According to DD-RSH-CAM, chromium at an interstitial site in rhombohedral yttrium oxyfluoride has a nearest-neighbor Cr-O distance (charge state -1) of 2.29 Å and a nearest-neighbor Cr-O distance (charge state -2) of 2.28 Å.